RPBE run on In5Pt3MgTe (space group Fmm2) (remark: relaxed again to a volume 8% larger than its try's) finished: CO adsorption energy (RPBE) = -1.14 eV
RPBE run on In4Zr9C6(0001) (space group R-3m), slab: large finished: CO adsorption energy (RPBE) = -0.01 eV
RPBE run on PdCuO2(100) (space group Pmmm) finished: CO adsorption energy (RPBE) = -0.37 eV, COOH adsorption energy (RPBE) = -0.79 eV, difference in adsorption energies ΔΔE_ads(CO − COOH) at the RPBE level = 0.42 eV
RPBE run on Pd6Ge2Te(10-12) (space group P-62c) finished: CO adsorption energy (RPBE) = -0.98 eV
RPBE run on K2NiO2 (space group I4/mmm), (110) surface (remark: relaxed again to a volume 14% larger than its try's) finished: CO adsorption energy (RPBE) = -0.97 eV
RPBE run on In7Nb12Ta12C12(0001) (space group P-6m2), slab: large finished: CO adsorption energy (RPBE) = -0.02 eV
RPBE run on Bi4GaIn3 (space group P-43m) (remark: relaxed again to a volume 13% larger than its try's) finished: CO adsorption energy (RPBE) = -0.02 eV, COOH adsorption energy (RPBE) = -0.02 eV, difference in adsorption energies ΔΔE_ads(CO − COOH) at the RPBE level = -0.01 eV
RPBE run on GaIn5Rh3Te (space group Fmm2) (remark: −1.57 eV and −1.53 eV on other faces) finished: CO adsorption energy (RPBE) = -1.32 eV